Calculated properties

Formula & Symmetry & System & Method & Remark & Result \\
\hline
rhombohedral Li$_4$SrAs$_2$ & R$\bar{3}$m & S$_{As}$ center, 1 in 14 & B3PW91 & - & calculated widest DOS gap near the Fermi level E$_F$ 1.168 eV; largest on-site spin moment 0.023 μ_B \\
Ru3PtNi3Ge4 & P3m1 & - & HISS & - & mean density of states in a window of roughly ±0.4 eV centred on E$_F$ 0.470 states/eV per atom \\
orthorhombic Rb$_2$PdO$_2$(010) surface & Immm & 9.2 Å film & GW (G0W0@r2SCAN) & - & calculated band gap 1.39 eV \\
monoclinic SrMnF$_5$ & C2/c & - & CAM-B3LYP & not the ground state & calculated E$_{gap}$ (HOMO-LUMO) 6.817 eV; largest on-site spin moment 3.427 μ_B \\
2H β-CuCNS & - & Ni$_{Cu}$ center, 1 in 8 & TASK & - & total magnetization of the cell 1 μ_B; largest on-site spin moment 0.760 μ_B \\
tetragonal Nb$_4$VGa$_3$(101) surface & I4/mcm & 8.9 Å film & HSE06 & doubtful: it includes the strain energy of another functional's geometry & surface energy per unit area 2.40 J/m2 \\
Ti$_2$VMo$_2$ & - & (0001)-oriented slab, about 14 Å thick (on the ordered crystal's own axes) & HSE06 & - & mean density of states in a window of roughly ±0.2 eV centred on E$_F$ 0.825 states/eV per atom \\
monoclinic Fe$_5$Co$_2$Ni & Pm & neutral V$_{Ni}$ center, 32-atom cell, from the pure elements & HSE06 & doubtful: it includes the strain energy of another functional's geometry & E$_f$ 1.84 eV \\